First-principles data

Crystal, System, Functional, Remark, ⁶⁷Zn quadrupole coupling constant (C_Q) [MHz]
amorphous InGaZnO4 cooled from the melt at 3 K/ps, "Zn atom (bonded to 4 O; 3.81 Å from the defect) at interstitial H (charge -1; as a hydroxyl; nearest metals Ga at 2.4 Å, Zn at 2.5 Å, Ga at 2.5 Å, Zn at 2.7 Å and Zn at 2.8 Å)", HSE06 on r²SCAN geometries, "such values missed their lab check; a learned potential made the glass; it may ionize in a larger cell; metals trap two of the electrons, and in HSE06 such forms are almost never as stable as charge +1; includes a lasting rearrangement of the glass; the sign means little, as η is near 1", 15.4